Task: estimate the ωB97M(2)//PBE0-D3(BJ) result for the gas-phase reaction GeMe3(NEtMe) → GeMe3(NHMe) + C2H4 (remark: not checked against measurements).
Answer: reaction enthalpy at 298 K 79.3 kJ/mol

Task: estimate the r²SCAN+rVV10 result for a C atom (bonded to 2 C and N) of intact adsorbed aniline on F-terminated m-HfO2(-111) (18.3 F nm⁻²) (0.76 nm⁻² coverage) (remark: the surface is metastable, as it has a lower form; a bond of the surface opens).
Answer: C–C bond length 1.39 Å, length of the C–N bond 1.45 Å and height z (z = 0 at the top heavy atom of the adsorbate-free surface) 0.9 Å

Q: What does r²SCAN+rVV10 give for a lone Ru adatom on the Ti-alloyed Mo(110) surface, with Ti in 25% of top-layer sites (remark: this method missed its lab check on metal adatoms; the added element's arrangement is assumed)?
A: The adsorption energy relative to the free atom (negative = bound) is -6.250 eV.

Q: What does r²SCAN on r²SCAN+rVV10 geometries give for a free-standing (101) film of 6 cation layers cut from tetragonal (P42/nmc) HfO2 (indexed on a 3.6 × 3.6 × 5.2 Å cell, bare, doped with 1 Be for Hf and 1 O vacancy per 45 Å² cell, dopants in the outermost cation layer) (remark: the same calculation in r2SCAN+rVV10 missed its lab check; the doped film is only metastable; the doped film is only metastable with the dopants in the middle)?
A: The segregation energy from the film's middle (negative if favorable) is -2.098 eV per Be.